Calculated properties

When the recoil ejection of HfCl from the surface of m-HfO2(-111) (bare, then O exchanged for 2 Cl, 3.1/nm²) (outward-normal kick to the whole HfCl group incl. shared ligands, 4 Hf-O, 1 Hf-Cl and 1 Cl-Hf bonds to the surface, Hf 2.33 Å below the highest atom, 1.31 nm² cell, 0 K, one trajectory, 25.31 eV recoil, departing fragment = kicked atoms plus ligands that stayed on them, minus any that broke away) is calculated with r2SCAN molecular dynamics, the kinetic energy associated with the fragment's normal velocity at 338.8 fs is 1.22 eV.